compound & case & method & remark & result \\
\hline
V_O–2H complex near the interface of a-HfO$_2$ on a-Al$_2$O$_3$ & 0.1 angstroms inside the Al$_2$O$_3$ (amorphous) from interface 1 & HSE06 & one site in one model & net magnetic moment (spin only) in charge state 0 0.00 Bohr magnetons \\
N_O near the a-Al$_2$O$_3$/a-InGaZnO$_4$ interface & 0.4 Å from interface 2 in a-Al$_2$O$_3$, coordinated by 2 Al and 2 In & HSE06 & one site in one model & net magnetic moment (spin only) in charge state +4 1 Bohr magnetons; minimum bond length at the N atom (N–O bond), charge state +4 1.280 Å; IAO partial charge on N (charge state +4) 0.12 e; Hirshfeld spin population of the most spin-polarized atom, N, charge state +4 0.51 Bohr magnetons \\
As dangling bond (backed by two Ga and one In) with Se in place of the As near the interface of Al2O3 on In0.5Ga0.5As(110) & 0.6 Å into In$_{0.5}$Ga$_{0.5}$As from interface 1 (top (110) face of In$_{0.5}$Ga$_{0.5}$As, in contact with Al$_2$O$_3$) & HSE06 & one site in one model & net magnetic moment (spin only) in charge state +1 1 Bohr magnetons; minimum bond length at the Se atom (Se–Ga bond), charge state +1 2.463 Å; IAO partial charge on Se (charge state +1) -0.22 e; Hirshfeld spin population of the most spin-polarized atom, As, charge state +1 0.68 Bohr magnetons \\
freestanding 1T-ZrS$_2$ monolayer with one In adatom & - & HSE06 & such sites, shapes and spins missed their lab check & net magnetic moment from spin at q = +2 1 Bohr magnetons; nearest-neighbor In–S distance in charge state +2 2.61 Å; height of the In atom above the outermost atomic plane (q = +2) 1.63 Å; In Bader charge, charge state +2 1.08 e; net magnetic moment from spin at q = +1 0.0 Bohr magnetons; nearest-neighbor In–S distance in charge state +1 2.98 Å \\
Si_2Ge≡Ge• dangling bond with added F, near the SiO$_2$/relaxed Si$_{0.75}$Ge$_{0.25}$(001) interface & located in Si$_{0.75}$Ge$_{0.25}$, interface 1 at a distance of 0.9 Å & HSE06 & one site in one model; the passivant doesn't stay bonded at the defect; the defect moves or rebonds away from this site & net magnetic moment (spin only) in charge state -1 1 Bohr magnetons; minimum bond length at the F atom (F–Si bond), charge state -1 1.671 Å; IAO partial charge on F (charge state -1) -0.58 e; Hirshfeld spin population of the most spin-polarized atom, Ge, charge state -1 0.56 Bohr magnetons \\
B_Si + H near the Si$_3$N$_4$/Si(001) interface & d$_{int}$ = 0.7 Å (in Si, from interface #1) & HSE06 & one site in one model & net magnetic moment (spin only) in charge state -1 1 Bohr magnetons; Hirshfeld spin population of the most spin-polarized atom, Si, charge state -1 0.49 Bohr magnetons \\
a Si vacancy near the interface of HfO2/SiO2 on Si(110) & 2.8 Å into the Si from interface 1, the upper (110) face of Si against SiO2, at a site bonded to 4 Si & HSE06 & one site in one model & net magnetic moment (spin only) in charge state +2 0.00 Bohr magnetons; minimum silicon–silicon separation across the vacancy in the +2 charge state 2.43 Å \\
Fe_Ga + H near the interface of amorphous SiO$_2$ on amorphous InGaZnO$_4$ & 2.6 angstroms inside the InGaZnO$_4$ (amorphous) from interface 1 & HSE06 & one site in one model & net magnetic moment (spin only) in charge state +2 4 Bohr magnetons; Hirshfeld spin population of the most spin-polarized atom, Fe, charge state +2 3.40 Bohr magnetons \\
interstitial C near the interface of nitrided SiO2 on the polar faces of 4H-SiC & 0.6 Å into the amorphous SiO2 from interface 2, the C face, (000-1), of 4H-SiC against nitrided SiO2, bonded to 1 N + 1 O + 1 Si at charge +2, bonded to 1 N + 1 O + 2 Si at charge -2 & HSE06 & one site in one model & net magnetic moment (spin only) in charge state -1 1 Bohr magnetons; minimum bond length at the C atom (C–O bond), charge state -1 1.348 Å; IAO partial charge on C (charge state -1) -0.23 e; Hirshfeld spin population of the most spin-polarized atom, C, charge state -1 0.47 Bohr magnetons \\
In_Hf near the a-HfO$_2$/a-In$_3$GaZn$_2$O$_8$ interface & 2.1 Å from interface 1 in a-HfO$_2$, coordinated by 8 O & HSE06 & one site in one model & net magnetic moment (spin only) in charge state 0 1 Bohr magnetons; minimum bond length at the In atom (In–O bond), charge state 0 2.019 Å; IAO partial charge on In (charge state 0) 1.12 e; Hirshfeld spin population of the most spin-polarized atom, O, charge state 0 0.81 Bohr magnetons \\
an O vacancy with added 2 F near the interface of orthorhombic HfO2(100) on amorphous SiO2 & 0.7 Å into the orthorhombic HfO2 from interface 1 & HSE06 & one site in one model & net magnetic moment (spin only) in charge state -1 1 Bohr magnetons; Hirshfeld spin population of the most spin-polarized atom, Hf, charge state -1 0.36 Bohr magnetons \\
Ga vacancy near the pseudomorphic Al$_{0.5}$Ga$_{0.5}$N/GaN(0001) interface & 1.6 Å into GaN from interface 2, N-face GaN (000-1) / Al$_{0.5}$Ga$_{0.5}$N, 4-fold N coordination & HSE06 & one site in one model & net magnetic moment (spin only) in charge state -3 0.00 Bohr magnetons; minimum nitrogen–nitrogen separation across the vacancy in the -3 charge state 3.51 Å \\
Ga vacancy near the pseudomorphic Al$_{0.25}$Ga$_{0.75}$N/GaN(0001) interface & 6.1 Å from interface 2 into the Al$_{0.25}$Ga$_{0.75}$N facing the N-polar (000-1) face of GaN, bonded to 4 N & HSE06 & one site in one model & net magnetic moment (spin only) in charge state -2 1 Bohr magnetons; minimum nitrogen–nitrogen separation across the vacancy in the -2 charge state 3.52 Å; Hirshfeld spin population of the most spin-polarized atom, N, charge state -2 0.74 Bohr magnetons \\
Ga vacancy with added H near the interface of Si$_3$N$_4$ on the polar faces of Al$_{0.25}$Ga$_{0.75}$N & 3.2 Å from interface 1 on the Al$_{0.25}$Ga$_{0.75}$N side, metal-face Al$_{0.25}$Ga$_{0.75}$N(0001) in contact with Si$_3$N$_4$ & HSE06 & one site in one model; the defect moves or rebonds away from this site & net magnetic moment (spin only) in charge state +2 0.00 Bohr magnetons; minimum bond length at the H atom (H–N bond), charge state +2 1.023 Å; IAO partial charge on H (charge state +2) 0.29 e \\
nitrogen vacancy (V_N) close to the interface between amorphous Al$_2$O$_3$ and amorphous Si$_3$N$_4$ & 5.2 Å from interface 2 in a-Si$_3$N$_4$, coordinated by 3 Si & HSE06 & one site in one model & net magnetic moment (spin only) in charge state -3 0.00 Bohr magnetons; minimum silicon–silicon separation across the vacancy in the -3 charge state 2.35 Å \\
interstitial H near the a-La$_2$O$_3$/a-SiO$_2$ interface & on the a-SiO$_2$ side, 4.2 Å from interface 1, bonds: 1 O at charge +1, 1 Si at charge -1 & HSE06 & one site in one model; its depth differs with its charge & net magnetic moment (spin only) in charge state -1 0.00 Bohr magnetons; minimum bond length at the H atom (H–Si bond), charge state -1 1.472 Å; IAO partial charge on H (charge state -1) -0.20 e \\
Ga on Si's site near the interface of SiO2 on the polar faces of Al0.25Ga0.75N & 6.0 Å into the amorphous SiO2 from interface 1, the metal face, (0001), of Al0.25Ga0.75N against SiO2, at a site bonded to 4 O & HSE06 & one site in one model & net magnetic moment (spin only) in charge state +1 0.00 Bohr magnetons; minimum bond length at the Ga atom (Ga–O bond), charge state +1 1.734 Å; IAO partial charge on Ga (charge state +1) 1.31 e \\
Hf_Mo–H_ad complex in free-standing monolayer 2H-MoSe$_2$ & - & HSE06 & the same atoms are lower as another defect; the spin is unsure; such sites, shapes and spins missed their lab check & net magnetic moment from spin at q = +1 2 Bohr magnetons \\
N dangling bond (backed by two Si) near the interface of Si3N4 on GaN(1-100) & 3.4 angstroms inside the Si$_3$N$_4$ (amorphous) from interface 2 & HSE06 & one site in one model & net magnetic moment (spin only) in charge state -1 0.00 Bohr magnetons; minimum bond length at the N atom (N–Si bond), charge state -1 1.671 Å; IAO partial charge on N (charge state -1) -1.19 e \\
Ru_W–H_ad complex in free-standing monolayer 2H-WS$_2$ & - & HSE06 & such sites, shapes and spins missed their lab check & net magnetic moment from spin at q = 0 1 Bohr magnetons; nearest-neighbor Ru–S distance in charge state 0 2.29 Å; Ru Bader charge, charge state 0 0.48 e; nearest-neighbor H–S distance in charge state 0 1.36 Å; height of the H atom above the outermost atomic plane (q = 0) 1.08 Å; H Bader charge, charge state 0 -0.01 e \\
an In dangling bond (backed by two As and two O) near the interface of Al2O3 on In-terminated InAs(001) & 1.0 Å into the InAs from interface 1, the upper cation-terminated (001) face of InAs against Al2O3 & HSE06 & one site in one model & net magnetic moment (spin only) in charge state +1 0.00 Bohr magnetons; minimum bond length at the In atom (In–O bond), charge state +1 2.162 Å; IAO partial charge on In (charge state +1) 0.77 e \\
V_N + 2F defect close to the HfO$_2$/GaN(0001) interface & at a depth of 1.5 Å in GaN, measured from interface 1 between its Ga face (0001) and HfO$_2$ & HSE06 & one site in one model & net magnetic moment (spin only) in charge state 0 1 Bohr magnetons; Hirshfeld spin population of the most spin-polarized atom, Ga, charge state 0 0.32 Bohr magnetons \\
oxygen-vacancy–hydrogen complex near the interface of an amorphous ZrO$_2$ film on amorphous Al$_2$O$_3$ & 1.8 angstroms inside the ZrO$_2$ (amorphous) from interface 1 & HSE06 & one site in one model; the passivant doesn't stay bonded at the defect; its depth differs with its charge & net magnetic moment (spin only) in charge state +2 1 Bohr magnetons; minimum bond length at the H atom (H–O bond), charge state +2 0.969 Å; IAO partial charge on H (charge state +2) 0.40 e; Hirshfeld spin population of the most spin-polarized atom, Zr, charge state +2 0.40 Bohr magnetons \\
N_O near the a-Al$_2$O$_3$/a-InGa$_3$Zn$_2$O$_8$ interface & 1.2 Å from interface 1 in a-Al$_2$O$_3$, coordinated by 2 Al and 1 Ga & HSE06 & one site in one model & net magnetic moment (spin only) in charge state +1 0.00 Bohr magnetons; minimum bond length at the N atom (N–O bond), charge state +1 1.492 Å; IAO partial charge on N (charge state +1) -0.69 e \\